Simulation summary

A pair made of N incorporated on the O sublattice and Cl incorporated on the O sublattice in alpha-Al2O3 (ground-state configuration in each charge state) was studied in DFT-HSE06 (remark: not checked against measurements), where its relaxation volume (charge +2, Fermi level at the valence band top) equals 14.5 Å³, its relaxation volume (charge +2, Fermi level at the conduction band bottom) equals 30.9 Å³, its slope of the formation energy with tensile biaxial strain in the (001) plane (charge +2, Fermi level at the valence band top) equals -241 meV/%, its slope of the formation energy with tensile strain under uniaxial stress along [100] (charge +2, Fermi level at the valence band top, minimum over orientations) equals -112 meV/% and its slope of the formation energy with tensile strain under uniaxial stress along [100] (charge +2, Fermi level at the valence band top, maximum over orientations) equals -53 meV/%.
A pair made of Al incorporated on the Zn sublattice and Ag incorporated on the Zn sublattice in wurtzite ZnO in P6_3mc (ground-state configuration in each charge state) was studied in DFT-HSE06 (remark: not checked against measurements), where its relaxation volume (charge 0) equals 3.9 Å³, its slope of the formation energy with tensile biaxial strain in the (001) plane (charge 0) equals -45 meV/%, its slope of the formation energy with tensile strain under uniaxial stress along [100] (charge 0, minimum over orientations) equals -24 meV/% and its slope of the formation energy with tensile strain under uniaxial stress along [100] (charge 0, maximum over orientations) equals -6 meV/%.
Within DFT-HSE06, a pair made of H in an interstitial position and La incorporated on the Zr sublattice in Hf1 O4 Zr1 in Pc (atomically ordered alloy, global-minimum geometry for each charge state q) (remark: not checked against measurements) is found to have a relaxation volume (charge -2, Fermi level at the valence band top) of 15.4 Å³, a relaxation volume (charge -2, Fermi level at the conduction band bottom) of 11.9 Å³, a slope of the formation energy with tensile biaxial strain in the (001) plane (charge -2, Fermi level at the valence band top) of -188 meV/% and a slope of the formation energy with tensile strain under uniaxial stress along [100] (charge -2, Fermi level at the valence band top) of -22 meV/%.
A pair made of substitutional Zn and substitutional Se in diamond cubic Si (ground-state configuration in each charge state) was studied in DD-r2SCAN, where its relaxation volume (charge +1, Fermi level at the valence band top) equals 6.7 Å³, its relaxation volume (charge +1, Fermi level at the conduction band bottom) equals 4.0 Å³, its slope of the formation energy with tensile biaxial strain in the (001) plane (charge +1, Fermi level at the valence band top, minimum over orientations) equals -85 meV/%, its slope of the formation energy with tensile biaxial strain in the (001) plane (charge +1, Fermi level at the valence band top, maximum over orientations) equals -36 meV/%, its slope of the formation energy with tensile strain under uniaxial stress along [110] (charge +1, Fermi level at the valence band top, minimum over orientations) equals -57 meV/% and its slope of the formation energy with tensile strain under uniaxial stress along [110] (charge +1, Fermi level at the valence band top, maximum over orientations) equals 8 meV/%.
Within DFT-HSE06, a pair made of a vacancy on the Be sublattice and a vacancy on the Be sublattice in bromellite (BeO) (ground-state configuration in each charge state) (remark: not checked against measurements) is found to have a relaxation volume (charge 0) of 5.0 Å³, a slope of the formation energy with tensile biaxial strain in the (001) plane (charge 0) of -102 meV/%, a slope of the formation energy with tensile strain under uniaxial stress along [100] (charge 0, minimum over orientations) of -76 meV/% and a slope of the formation energy with tensile strain under uniaxial stress along [100] (charge 0, maximum over orientations) of 26 meV/%.
Within DFT-HSE06, N on O's site next to a vacancy of O in Si2N2O in Cmc21 (in its lowest form at each charge) (remark: not checked against measurements) is found to have a relaxation volume (charge -1, Fermi level at the valence band top) of -5.2 Å³, a relaxation volume (charge -1, Fermi level at the conduction band bottom) of -14.5 Å³, a slope of the formation energy with tensile biaxial strain in the (001) plane (charge -1, Fermi level at the valence band top) of 127 meV/% and a slope of the formation energy with tensile strain under uniaxial stress along [100] (charge -1, Fermi level at the valence band top) of 72 meV/%.
Interstitial P in Ti2N in P42/mnm (most stable site, P takes a site of N and pushes that atom out, P next to 6 Ti, host N displaced off the lattice sites) was studied in DFT-r2SCAN (remark: rough, from a coarse k-mesh), where its relaxation volume equals 16.7 Å³.
The bound vacancy–argon pair in Co in Fm-3m (ferromagnetic phase, 12 Co in the first coordination shell of Ar) was studied in RPBE (remark: rough, from a coarse k-mesh), where its relaxation volume equals 11.9 Å³.
Within DFT-PBEsol, S in an interstitial position in argutite (GeO2) (lowest-energy state along the hop path) (remark: a rival form or path lies close; not checked against measurements) is found to have a relaxation volume (charge 0) of 23.0 Å³.
A pair made of a vacancy on the O sublattice and S incorporated on the O sublattice in β-Ga2O3 (ground-state configuration in each charge state) was studied in DD-r2SCAN (remark: not checked against measurements), where its relaxation volume (charge 0) equals 6.8 Å³, its slope of the formation energy with tensile biaxial strain in the (001) plane (charge 0) equals -1 meV/% and its slope of the formation energy with tensile strain under uniaxial stress along [100] (charge 0) equals -25 meV/%.
Within DD-r2SCAN, a pair made of Cl incorporated on the O sublattice and Cl incorporated on the O sublattice in cuprite (Cu2O) (ground-state configuration in each charge state) (remark: not checked against measurements) is found to have a relaxation volume (charge +1, Fermi level at the valence band top) of 11.0 Å³ and a relaxation volume (charge +1, Fermi level at the conduction band bottom) of 14.3 Å³.
Within DFT-r2SCAN, a pair made of Y incorporated on the Hf sublattice and Si incorporated on the Hf sublattice in monoclinic HfO2 (ground-state configuration in each charge state) (remark: not checked against measurements) is found to have a relaxation volume (charge -1, Fermi level at the valence band top) of 11.3 Å³, a relaxation volume (charge -1, Fermi level at the conduction band bottom) of 10.4 Å³, a slope of the formation energy with tensile biaxial strain in the (001) plane (charge -1, Fermi level at the valence band top) of -19 meV/% and a slope of the formation energy with tensile strain under uniaxial stress along [100] (charge -1, Fermi level at the valence band top) of -61 meV/%.
A pair made of N in an interstitial position and antisite Si on the C sublattice in 4H-SiC (ground-state configuration in each charge state) was studied in DD-r2SCAN (remark: not checked against measurements), where its relaxation volume (charge +1, Fermi level at the valence band top) equals 18.2 Å³, its relaxation volume (charge +1, Fermi level at the conduction band bottom) equals 18.7 Å³, its slope of the formation energy with tensile biaxial strain in the (001) plane (charge +1, Fermi level at the valence band top) equals -440 meV/%, its slope of the formation energy with tensile strain under uniaxial stress along [100] (charge +1, Fermi level at the valence band top, minimum over orientations) equals -288 meV/% and its slope of the formation energy with tensile strain under uniaxial stress along [100] (charge +1, Fermi level at the valence band top, maximum over orientations) equals 42 meV/%.
Within DFT-r2SCAN, N on O's site next to Sc on Zr's site in monoclinic ZrO2 in P21/c (in its lowest form at each charge) (remark: the pair may not be bound; not checked against measurements) is found to have a relaxation volume (charge -2, Fermi level at the valence band top) of 5.0 Å³, a relaxation volume (charge -2, Fermi level at the conduction band bottom) of 4.7 Å³, a slope of the formation energy with tensile biaxial strain in the (001) plane (charge -2, Fermi level at the valence band top) of -91 meV/% and a slope of the formation energy with tensile strain under uniaxial stress along [100] (charge -2, Fermi level at the valence band top) of -102 meV/%.
Al on Zn's site next to a vacancy of Zn in zinc-blende ZnSe in F-43m (in its lowest form at each charge) was studied in DD-r2SCAN (remark: not checked against measurements), where its relaxation volume (charge 0) equals -8.0 Å³, its slope of the formation energy with tensile biaxial strain in the (001) plane (charge 0, minimum over orientations) equals 8 meV/%, its slope of the formation energy with tensile biaxial strain in the (001) plane (charge 0, maximum over orientations) equals 37 meV/%, its slope of the formation energy with tensile strain under uniaxial stress along [110] (charge 0, minimum over orientations) equals 0 meV/% and its slope of the formation energy with tensile strain under uniaxial stress along [110] (charge 0, maximum over orientations) equals 34 meV/%.
H in an interstitial position in B2 Nb1 in P6/mmm (lowest-energy site, H coordinated by 1 B) was studied in DFT-r2SCAN (remark: the real crystal is probably full of vacancies, unlike this ideal one; rough, from a coarse k-mesh), where its relaxation volume equals 2.7 Å³.
A pair made of Na incorporated on the Ca sublattice and La incorporated on the Ca sublattice in fluorite CaF2 (ground-state configuration in each charge state) was studied in DFT-HSE06 (remark: not checked against measurements), where its relaxation volume (charge 0) equals 11.1 Å³, its slope of the formation energy with tensile biaxial strain in the (001) plane (charge 0, minimum over orientations) equals -88 meV/%, its slope of the formation energy with tensile biaxial strain in the (001) plane (charge 0, maximum over orientations) equals -80 meV/%, its slope of the formation energy with tensile strain under uniaxial stress along [110] (charge 0, minimum over orientations) equals -23 meV/% and its slope of the formation energy with tensile strain under uniaxial stress along [110] (charge 0, maximum over orientations) equals -19 meV/%.
Substitutional S in α-Ge (ground-state configuration in each charge state) was studied in DD-r2SCAN, where its relaxation volume (charge +1, Fermi level at the valence band top) equals 5.8 Å³, its relaxation volume (charge +1, Fermi level at the conduction band bottom) equals 13.5 Å³, its slope of the formation energy with tensile biaxial strain in the (001) plane (charge +1, Fermi level at the valence band top) equals -35 meV/% and its slope of the formation energy with tensile strain under uniaxial stress along [110] (charge +1, Fermi level at the valence band top) equals -17 meV/%.
Sc incorporated on the Y sublattice in cubic Y2O3 (ground-state configuration in each charge state) was studied in DFT-r2SCAN (remark: not checked against measurements), where its relaxation volume (charge 0) equals -8.0 Å³, its slope of the formation energy with tensile biaxial strain in the (001) plane (charge 0) equals 74 meV/%, its slope of the formation energy with tensile strain under uniaxial stress along [110] (charge 0, minimum over orientations) equals 21 meV/% and its slope of the formation energy with tensile strain under uniaxial stress along [110] (charge 0, maximum over orientations) equals 38 meV/%.
Within DFT-r2SCAN, a pair made of substitutional Al and substitutional Al in cubic diamond (C) (ground-state configuration in each charge state) (remark: the pair may not be bound) is found to have a relaxation volume (charge -1, Fermi level at the valence band top) of 18.1 Å³, a relaxation volume (charge -1, Fermi level at the conduction band bottom) of 17.3 Å³, a slope of the formation energy with tensile biaxial strain in the (001) plane (charge -1, Fermi level at the valence band top, minimum over orientations) of -965 meV/%, a slope of the formation energy with tensile biaxial strain in the (001) plane (charge -1, Fermi level at the valence band top, maximum over orientations) of -801 meV/%, a slope of the formation energy with tensile strain under uniaxial stress along [110] (charge -1, Fermi level at the valence band top, minimum over orientations) of -497 meV/% and a slope of the formation energy with tensile strain under uniaxial stress along [110] (charge -1, Fermi level at the valence band top, maximum over orientations) of -294 meV/%.
Within DFT-PBEsol, Fe on Ta's site in rock-salt TaC in Fm-3m (remark: not checked against measurements) is found to have a relaxation volume of -2.5 Å³, a local moment on the solute of 2.6 μB, a change in the total moment from the defect of 2.9 μB, a slope of the formation energy with tensile biaxial strain in the (001) plane of 91 meV/% and a slope of the formation energy with tensile strain under uniaxial stress along [100] of 39 meV/%.
Within DD-r2SCAN, a pair made of Hf incorporated on the Al sublattice and C incorporated on the N sublattice in 2H-AlN (ground-state configuration in each charge state) (remark: not checked against measurements) is found to have a relaxation volume (charge 0) of 11.1 Å³, a slope of the formation energy with tensile biaxial strain in the (001) plane (charge 0) of -328 meV/% and a slope of the formation energy with tensile strain under uniaxial stress along [100] (charge 0) of -117 meV/%.
In on Au's site at the coherent twin boundary on (111) in Au in Fm-3m was studied in r2SCAN (VASP), where its relaxation volume (far from the fault) equals 3.4 Å³.
A pair made of Zr incorporated on the In sublattice and Zn incorporated on the In sublattice in bixbyite In2O3 (ground-state configuration in each charge state) was studied in DFT-r2SCAN (remark: not checked against measurements), where its relaxation volume (charge 0) equals -5.0 Å³, its slope of the formation energy with tensile biaxial strain in the (001) plane (charge 0, minimum over orientations) equals 45 meV/%, its slope of the formation energy with tensile biaxial strain in the (001) plane (charge 0, maximum over orientations) equals 64 meV/%, its slope of the formation energy with tensile strain under uniaxial stress along [110] (charge 0, minimum over orientations) equals 14 meV/% and its slope of the formation energy with tensile strain under uniaxial stress along [110] (charge 0, maximum over orientations) equals 30 meV/%.
A pair made of a vacancy on the Si sublattice and Zr incorporated on the Si sublattice in low quartz (SiO2) (ground-state configuration in each charge state) was studied in DD-r2SCAN (remark: depends on the cell's size; not checked against measurements), where its relaxation volume (charge -1, Fermi level at the valence band top) equals 8.7 Å³ and its relaxation volume (charge -1, Fermi level at the conduction band bottom) equals -12.0 Å³.
Within DFT-r2SCAN, interstitial C in ZrB2 in P6/mmm (most stable site, C next to 2 B) (remark: rough, from a coarse k-mesh) is found to have a relaxation volume of 11.8 Å³.
Within DFT-HSE06, Li on Ga's site next to interstitial H in wurtzite GaN in P63mc (in its lowest form at each charge) (remark: not checked against measurements) is found to have a relaxation volume (charge +1, Fermi level at the valence band top) of 6.4 Å³, a relaxation volume (charge +1, Fermi level at the conduction band bottom) of 12.5 Å³, a slope of the formation energy with tensile biaxial strain in the (001) plane (charge +1, Fermi level at the valence band top) of -131 meV/%, a slope of the formation energy with tensile strain under uniaxial stress along [100] (charge +1, Fermi level at the valence band top, minimum over orientations) of -49 meV/% and a slope of the formation energy with tensile strain under uniaxial stress along [100] (charge +1, Fermi level at the valence band top, maximum over orientations) of -42 meV/%.
A pair made of a vacancy on the In sublattice and Fe incorporated on the In sublattice in ZB InP (lowest-energy state along the hop path) was studied in DFT-HSE06 (remark: a rival form or path lies close; the same calculation in r2SCAN missed its lab check), where its relaxation volume (charge -3, Fermi level at the valence band top) equals -25.3 Å³ and its relaxation volume (charge -3, Fermi level at the conduction band bottom) equals -67.9 Å³.
C migration by the interstitial mechanism in Ru2Al3 in I4/mmm (at the highest saddle for diffusion along [001], C next to 2 Ru and 2 Al) was studied in DFT-r2SCAN (remark: rough, from a coarse k-mesh), where its relaxation volume equals 12.7 Å³.
Within DFT-PBEsol, a pair made of a vacancy on the Ta sublattice and Co incorporated on the Ta sublattice in θ-TaN (lowest-energy state along the hop path) (remark: a rival form or path lies close; a doubtful electronic state; not checked against measurements) is found to have a relaxation volume of -6.8 Å³.
Within DFT-r2SCAN, Ir vacancy hopping in Ir1 Si1 in Pnma (self-diffusion, cell setting with b < a < c) is found to have a relaxation volume (in the lowest state) of -3.9 Å³ and a relaxation volume (at the transition state) of 1.5 Å³.
Within DFT-HSE06, Al on Sn's site next to Ta on Sn's site in rutile SnO2 in P42/mnm (in its lowest form at each charge) (remark: not checked against measurements) is found to have a relaxation volume (charge 0) of -9.9 Å³, a slope of the formation energy with tensile biaxial strain in the (001) plane (charge 0) of 105 meV/% and a slope of the formation energy with tensile strain under uniaxial stress along [100] (charge 0) of 22 meV/%.